Calculated properties

At the r²SCAN level, YGaTe (P-3m1, trigonal) shows a density of 5.36 g/cm³, an energy above competing phases of 191 meV/atom, a cohesive energy of 4.09 eV/atom and a states at Fermi level of 0.20 per eV per atom.